Ga2Te5 (space group C2/m) | r2SCAN+D3(BJ) | formation energy: -0.28 eV per atom